Computed values

| compound | symmetry | case | method | remark | lowest optical phonon frequency at Γ (imaginary shown as negative) [cm-1] |
|---|---|---|---|---|---|
| F₆NO₂Ru | Cmmm, orthorhombic | at 1.5 GPa | rVV10 | doubtful: it relaxed to a cell whose proportions differ from the given one's by over 8% | -26.50 |